Sn at the Mo Σ3 (112) symmetric tilt GB with [1-10] tilt axis (bcc), area per solute atom of 0.73 nm² / DFT (r2SCAN) (remark: only its sign was checked against measurements) / Rice-Wang ΔW_sep per solute, most favorable free-surface site on either side of the fracture (< 0 embrittling) -2.34 eV / change in work of separation per unit area (solute at its most stable site on either fracture surface) -0.51 J m⁻²
N solute at the Σ5(210)[001] STGB in fcc Rh, area per solute atom of 0.81 nm² / RPBE (remark: only its sign in r2SCAN was checked against measurements) / Rice-Wang ΔW_sep per solute, most favorable free-surface site on either side of the fracture (< 0 embrittling) -1.21 eV
Co-doped (10-13)[1-210] symmetric tilt GB in hcp Ru, area per solute atom of 0.67 nm² / DFT-PBEsol (remark: only its sign in r2SCAN was checked against measurements) / Rice-Wang ΔW_sep per solute, most favorable free-surface site on either side of the fracture (< 0 embrittling) -0.19 eV
substitutional Mg on Si sites at the Σ11 (113)[1-10] symmetric tilt grain boundary of fluorite-type CoSi2, area per solute atom of 0.94 nm² / RPBE (remark: not checked against measurements; the fracture surfaces are metastable) / Rice-Wang ΔW_sep per solute, most favorable free-surface site on either side of the fracture (< 0 embrittling) -1.09 eV
Σ5 (210)[001] symmetric tilt coincidence-site-lattice boundary in CsCl-type RuAl with S occupying the Al site, area per solute atom of 1.19 nm² / DFT-PBEsol (remark: not checked against measurements) / Rice-Wang ΔW_sep per solute, most favorable free-surface site on either side of the fracture (< 0 embrittling) -0.73 eV
Cu substituting for Ni at the (011) twin boundary in MnP-type NiSi, one solute atom per 0.66 nm² / DFT-PBEsol (remark: not checked against measurements) / Rice-Wang ΔW_sep per solute, most favorable free-surface site on either side of the fracture (< 0 embrittling) -0.17 eV
O solute at a Σ27 [1-10](115) symmetric tilt GB in FCC Cu, area per solute atom of 1.00 nm² / DFT (r2SCAN) (remark: only its sign was checked against measurements) / Rice-Wang ΔW_sep per solute, most favorable free-surface site on either side of the fracture (< 0 embrittling) -1.51 eV / change in work of separation per unit area (solute at its most stable site on either fracture surface) -0.24 J m⁻²
F segregant at the N-terminated Cu(111)/TiN(111) coincidence interface, Γ = 1/0.66 atoms/nm², 4:3 interface supercell, twisted by 30°, TiN lattice strained -2.4% and -2.4% / DFT-PBEsol (remark: the same calculation in r2SCAN missed its lab check; an idealized interface, with no sites tried inside the TiN) / Rice-Wang embrittlement energy per solute atom, signed negative for embrittlers and positive for cohesion enhancers, solute ending up on the Cu fracture surface -1.76 eV
cobalt solute at the Σ5 (210)[001] coincidence-site-lattice symmetric tilt boundary in bcc niobium, area per solute atom of 0.98 nm² / DFT-PBEsol (remark: only its sign in r2SCAN was checked against measurements; the two sides sheared, so it depends on the coverage) / Rice-Wang ΔW_sep per solute, no solute migration to a better surface site after cleavage (< 0 embrittling) 0.72 eV
Cu substituting for Co at the coincidence interface of Si-terminated CoSi2(111) with Ti(0001), one solute atom per 0.86 nm², with Ti strained -2.2% and -2.2% to fit a 7:12 surface-cell match at 10.9° rotation / DFT-PBEsol (remark: the same calculation in r2SCAN missed its lab check; an idealized interface, with no sites tried inside the Ti; the partner has distorted; the fracture surfaces are metastable; the interface was relaxed in a higher electronic state; the conductor would break within itself first) / Rice-Wang embrittlement energy per solute atom, signed negative for embrittlers and positive for cohesion enhancers, solute ending up on the Ti fracture surface 0.85 eV
B replacing Si at the (113) twin boundary in C54-phase TiSi2, one solute per 0.72 nm² of boundary, lattice parameters ordered a < b < c / DFT (r2SCAN) (remark: not checked against measurements; the fracture surfaces are metastable) / Rice-Wang ΔW_sep per solute, most favorable free-surface site on either side of the fracture (< 0 embrittling) -0.21 eV / change in work of separation per unit area (solute at its most stable site on either fracture surface) -0.05 J m⁻² / E(solute at its most stable site on either fracture surface) − E(solute substituted in bulk TiSi2) -1.95 eV
B dopant in an interstitial position at the Σ5 [001](310) symmetric tilt grain boundary in NiAl of CsCl type, area per solute atom of 0.78 nm² / RPBE (remark: not checked against measurements) / Rice-Wang ΔW_sep per solute, most favorable free-surface site on either side of the fracture (< 0 embrittling) 0.29 eV